Computed values

ZrVC2 [R-3m]
functional: optB86b-vdW
density of states within about 0.2 eV of the Fermi energy: 0.456 states/eV per atom
mean Fermi speed: 3.909 10⁵ m/s

GaB2AsSb2 [P3m1]
functional: DFT-r2SCAN
V/N: 19.8 Å³ per atom